The (10-10) surface of CoNi2Si6 (P-3m1) (9.9 Å film) was studied in r2SCAN (remark: doubtful), where its density of electronic states g(E) within roughly 0.2 eV on either side of the Fermi level equals 0.309 states/eV per atom.